With hybrid DFT (HSE06), we obtain for a Si dangling bond backed by two Si and one Ge near the interface of the HfO$_2$/SiO$_2$ stack on Si$_{0.75}$Ge$_{0.25}$(001) strained to Si (0.5 Å inside Si$_{0.75}$Ge$_{0.25}$ from interface 1, the top Si$_{0.75}$Ge$_{0.25}$ (001) surface capped by SiO$_2$) (remark: one site in one model; one charge is only metastable; this method failed its lab check on Si and SiC) an optical (vertical) defect level for charge +1 → 0, referenced to the valence band edge of Si$_{0.75}$Ge$_{0.25}$ of 0.39 eV, an E$_{relax}$ after vertical transition (+1 → 0) of 0.48 eV and a configuration coordinate displacement ΔQ for the +1/0 transition of 4.7 amu^½ Å.

With hybrid DFT (HSE06), we obtain for a near-interface Ge vacancy in SiO$_2$/Si$_{0.75}$Ge$_{0.25}$(001) (Si$_{0.75}$Ge$_{0.25}$ pseudomorphic to Si) (depth in Si$_{0.75}$Ge$_{0.25}$ = 2.1 Å relative to interface 1, first-shell neighbours 1×Ge, 3×Si) (remark: one site in one model; one charge is only metastable; not converged with the cell's size; this method missed its lab check) an optical (vertical) defect level for charge +2 → +1, referenced to the valence band edge of Si$_{0.75}$Ge$_{0.25}$ of -0.14 eV, an E$_{relax}$ after vertical transition (+2 → +1) of 0.17 eV and a configuration coordinate displacement ΔQ for the +2/+1 transition of 2.1 amu^½ Å.

Calculations on a Si vacancy near the interface of pseudomorphic Si0.75Ge0.25 on Si(001) (0.7 Å into the Si from interface 1, at a site bonded to 4 Si) with hybrid DFT (HSE06) (remark: one site in one model; a nearby site is lower; a lower state of another sort isn't counted; this method missed its lab check; includes rebonding) yield an optical (vertical) defect level for charge -1 → -2, referenced to the valence band edge of Si$_{0.75}$Ge$_{0.25}$ of 0.96 eV, an E$_{relax}$ after vertical transition (-1 → -2) of 0.42 eV, an optical (vertical) defect level for charge -2 → -1, referenced to the valence band edge of Si$_{0.75}$Ge$_{0.25}$ of 0.45 eV, an E$_{relax}$ after vertical transition (-2 → -1) of 0.09 eV and a configuration coordinate displacement ΔQ for the -1/-2 transition of 6.1 amu^½ Å.